1. reaction CF₃CF=CHF(g) → CF₃CFCH(g) + F(g), parent molecule: (Z)-1,2,3,3,3-pentafluoropropene: CCSD(T)//ωB97X-D3(BJ) (remark: not checked against measurements) bond dissociation energy at 0 K 5.19 eV
2. amorphous In-Ga-Zn-O (In:Ga:Zn = 2:2:1), O atom (bonded to 3 In and 1 Ga; to 3 In without the defect; 3.67 Å from the defect) at interstitial H (charge -1; as a hydroxyl; nearest metals Ga at 2.4 Å, In at 2.4 Å, Zn at 2.5 Å, Zn at 2.7 Å and In at 3.1 Å): LAK on r2SCAN geometries (remark: such values missed their lab check; a learned potential made the glass; metals trap two of the electrons, and in HSE06 such forms are almost never as stable as charge +1; includes a lasting rearrangement of the glass) quadrupole coupling C_Q of ¹⁷O -2.56 MHz
3. diamond cubic Si (space group Fd-3m), Ga on Si's site next to interstitial C, net spin 0 μB at charge +1 and 1 μB at charge 0, in a metastable form at charge 0: HSE06 (remark: it has rearranged away from the named sites; one vibration describes it poorly; from an extrapolated curve; such values missed their lab check) Huang Rhys factor (charge 0, from the geometry of charge +1) 33
4. bixbyite In₂O₃, Li substituting for In, charge -2, on the In site with 6 O at 2.13 to 2.23 Å, atom: In with 6 O at 2.12 to 2.23 Å, 3.4 Å from the defect: PBEsol ΔSCF on r2SCAN geometries (remark: such values missed their lab check, which had only other elements) core-level In 3d binding-energy shift (relative to the same site in the perfect crystal) -0.83 eV, core-level In 3d binding-energy shift (relative to the mean over In's sites in the perfect crystal) -0.86 eV
5. NH₂/NH-terminated amorphous Si₃N₄ (4.3 NH₂/nm², 4.3 NH/nm²), reaction [C7H5O2]* + HfCl4 → Cl* + [C7H5O2]HfCl3 at a full inhibitor layer of benzoic acid (bound by PhCOOH + NH2* → C7H5O2* + NH3; 4.3 per nm²), less one molecule per cell,, 1.16 nm² supercell: r2SCAN+rVV10 (remark: one patch of a glass that a learned potential made; the slab has a lower form) reacting Hf-O distance at the transition state 2.23 Å, reacting Cl-Si distance at the transition state 2.36 Å, reacting Hf-Cl distance at the transition state 2.58 Å, reacting O-Si distance at the transition state 2.00 Å
6. Mo₃Si (space group Pm-3n), interstitial O diffusion, at the top of the highest barrier on the 3D diffusion pathway, 4 Mo and 1 Si neighboring O: r²SCAN Bader charge of O -1.28 e, Bader volume of O 8.2 Å³
7. amorphous InGaZnO4, hydroxyl's O at interstitial H (charge -1; with two electrons trapped on metals): r²SCAN (remark: such values missed their lab check; a learned potential made the glass; some sites may ionize in a larger cell; some sites aren't minima in HSE06; most sites include a lasting rearrangement of the glass; most sites are probably less stable than at charge +1) size of the quadrupole coupling C_Q of ¹⁷O (mean over the 14 sites where it's bonded to 1 In and 2 Zn) 5.59 MHz
8. CaBe2Ge2-type LaIr₂Si₂, r2SCAN lattice parameters and atomic positions: r2SCAN + Boltzmann transport with a constant relaxation time (remark: this method missed its lab check on Hall coefficients for a constant mean free path; so anisotropic that a polycrystal's value can lie far from the mean) ordinary weak-field Hall coefficient at 295 K (negative if electron-like) (field along a) 6.11 ×10⁻¹⁰ m³/C, ordinary weak-field Hall coefficient at 295 K (negative if electron-like) (field along c) 0.024 ×10⁻¹⁰ m³/C, ordinary weak-field Hall coefficient at 295 K (negative if electron-like) (averaged over directions) 4.08 ×10⁻¹⁰ m³/C
9. interstitial H in amorphous Ga-Zn oxide (Ga:Zn = 1:2), mean over sites: HSE06 (relaxed in HSE06) + transition-state theory with r2SCAN prefactors (remark: a learned potential made the glass; not checked against measurements; in r2SCAN it would probably ionise first at some sites; a larger cell would probably lower r2SCAN's barrier at some sites) log10 of the lowest-barrier hop's rate per second (charge -1, from H on metal to a hydroxyl, at 100 °C) -3.4, log10 of the lowest-barrier hop's rate per second (charge -1, from H on metal to a hydroxyl, at 250 °C) 1.3, log10 of the lowest-barrier hop's rate per second (charge -1, from H on metal to a hydroxyl, at 400 °C) 4.0
10. Al substituting for Ru at the Σ5 (210)[001] symmetric tilt grain boundary in CsCl-type RuAl, one antisite atom per 1.19 nm²: PBEsol (remark: not checked against measurements) segregation energy from a substitutional site in bulk RuAl (negative if bound) (most stable site) -1.67 eV
11. the reaction cyclo[C(CH2CH3)(SiH2)CHCHCHCH]* → (EtCp)* + SiH2* on Si-terminated IrSi(011) (axes b < a < c): rev-vdW-DF2 (remark: this method missed its lab check) activation barrier from the adsorbed reactant 1.01 eV
12. Y-doped wurtzite Al₀.₈₃Sc₀.₁₇N with Y on 12.5% of cation sites, cell and ions relaxed to zero stress, single Al₃₄Sc₈Y₆N₄₈ SQS cell: HSE06 (remark: the same calculation in r2SCAN+rVV10 missed its lab check) electromechanical coupling kt² 17.1 %
13. Ga(OAc)₃ → Ga(OAc)₂ + OAc (gas phase): ωB97M-V//ωB97X-D3(BJ) (remark: not checked against measurements) bond dissociation energy at 0 K 4.66 eV
14. single-layer NbOCl₂ with the NbOI₂-type structure, strain: +2% biaxial, structure: nonpolar, lattice: as in the polar phase: HSE06 on r2SCAN+rVV10 geometries (remark: not checked against measurements) energy relative to the polar form 239.40 meV per 8-atom cell
15. S + K system (two neutral atoms in free space), collision: head-on, energy: CM frame, electronic state: lowest found: scalar-relativistic ωB97M-V (remark: not checked against measurements) distance of closest approach (at 1 eV) 1.889 Å, distance of closest approach (at 3 eV) 1.768 Å, distance of closest approach (at 10 eV) 1.522 Å, distance of closest approach (at 30 eV) 1.235 Å, distance of closest approach (at 100 eV) 0.960 Å, distance of closest approach (at 300 eV) 0.695 Å
16. the reaction Ti(CH3)2* → Ti(CH3)* + CH3* on Al-terminated Al3Ti(110): optB88-vdW//rev-vdW-DF2 (remark: the same calculation in rev-vdW-DF2 missed its lab check) activation barrier from the adsorbed reactant 1.04 eV
17. N + Ir system (two neutral atoms in free space), lowest-energy electronic solution found, classical scattering integral over the repulsive part of the pair potential, N impact on Ir at rest, energy as E_lab: scalar-relativistic r2SCAN (remark: not checked against measurements) nuclear stopping cross section (at 107 eV) 35.5 eV Å², nuclear stopping cross section (at 322 eV) 68.2 eV Å², nuclear stopping cross section (at 1073 eV) 120 eV Å², nuclear stopping cross section (at 3219 eV) 172 eV Å²
18. AlB2-type LuB₂, r2SCAN lattice parameters and atomic positions: LAK + Boltzmann transport with a constant mean free path (remark: not checked against measurements) transverse orbital magnetoresistance Δρ/ρ (averaged over three axes, with field times mean free path at 100 T nm) 0.31 %, transverse orbital magnetoresistance Δρ/ρ (averaged over three axes, with field times mean free path at 1000 T nm) 17 %, longitudinal orbital magnetoresistance Δρ/ρ (averaged over three axes, with field times mean free path at 100 T nm) 0.095 %, longitudinal orbital magnetoresistance Δρ/ρ (averaged over three axes, with field times mean free path at 1000 T nm) 6.2 %
19. slab model of the tetragonal HfO₂ (112) surface (P42/nmc, free-standing, 8 cation layers), reference cell for hkl: 3.6 × 3.6 × 5.2 Å, O → NH substitutions per face: 1 per 36 Å²: LDA on r2SCAN+rVV10 geometries (remark: not checked against measurements) energy of the crystal that it was cut from relative to the bulk monoclinic (P21/c) phase 114.6 meV per cation
20. Ir(111) with one fcc-bound O atom per four top-layer Ir atoms (2×2 periodicity), surface Ir atom (bonded to O and 9 Ir, and to I of the adsorbate; 1.2 Å below the adsorbate-free surface's top heavy atom; one of 2 alike) beside reacted SiH2I2 (split into HISi (on Ir and O), OH (with O from the slab, with no bond to the surface) and I (on Ir)), coverage 0.98 × 10¹⁴ cm⁻²: r2SCAN ΔSCF on r2SCAN+rVV10 geometries (remark: its lab check passed, but had no case like this; other products may be lower) core-level Ir 4f7/2 binding energy (from the Fermi level, calibrated to one measured line) 60.65 eV, core-level Ir 4f7/2 binding-energy shift (relative to the substrate's own line) -0.15 eV, initial-state part of the Ir 4f7/2 shift (relative to the substrate's own line) -0.16 eV, final-state (screening) part of the Ir 4f7/2 shift (relative to the substrate's own line) 0.01 eV
21. the first transition state in the aqueous cleavage of the Si-N bond of SiF3-N(SiH3)2 (a cluster model of silicon nitride) by NH2OH (by its O), 3 further explicit waters, etchant at 1 mol/L, associative path; at this point: Si-O forms and H transfer: B3LYP-D4/C-PCM Si-N distance (bond to the leaving group) 1.688 Å, magnitude of the imaginary frequency 100 cm-1, Si-O distance (forming bond) 2.456 Å, angle between the forming bond and the bond to the leaving group 86 degrees
22. hydroxylated wurtzite ZnO(0001) with a bridging OH density of 5.6 × 10¹⁴ cm⁻², O atom (in ClMoO2; bonded to Mo) of the adsorbed product of the step O-H* + MoO2Cl2 → O-MoO2Cl* + HCl, coverage 0.92 × 10¹⁴ cm⁻²: r2SCAN ΔSCF on r2SCAN+rVV10 geometries (remark: its lab check passed, but had no case like this; the slab has an unscreened polarization field; the product may have lower forms; less sure, as electrons probably drifted into a level that the hole pulls down) final-state (screening) part of the O 1s shift (relative to the substrate's own line) 0.04 eV
23. amorphous Al₂O₃ surface bearing 7.2 OH groups per nm², reaction Ru(tmm)(CO)3 → Ru(tmm)(CO)2* + CO (Ru(tmm)(CO)3 = tricarbonyl(trimethylenemethane)ruthenium) at a full inhibitor layer of (dimethylamino)trimethylsilane (bound by SiMe3(NMe2) + H* → SiC3H9* + C2H7N; 2.7 per nm²), less one molecule per cell,, 1.11 nm² surface unit cell, gas-phase pressure of 10 Pa: transition-state theory on ωB97M-V//r2SCAN+rVV10 (remark: not checked against measurements; one patch of a glass that a learned potential made; the slab has a lower form; with estimated vibrations) log10 of the net rate per site in s⁻¹, ignoring competing reactions (150 °C) -9.2, log10 of the net rate per site in s⁻¹, ignoring competing reactions (250 °C) -7.6, log10 of the net rate per site in s⁻¹, ignoring competing reactions (350 °C) -6.4
24. 4H-SiC (space group P6₃mc), Fe substituting for Si, 4H polytype, Si(h) site, q = +1, 1 unpaired electron, no phonon-carrier scattering, defect concentration 1×10²⁰ cm⁻³, directionally averaged: HSE06 (partly with r2SCAN force constants) + T-matrix and Boltzmann transport (remark: the same calculation in r2SCAN missed its lab check on dopants that give free carriers; leaves out scattering by the defect's spin or reorientation; from a small supercell, whose images affect the defect strongly) lattice thermal conductivity at 300 K (with only the defect's mass change) 304 W/(m K)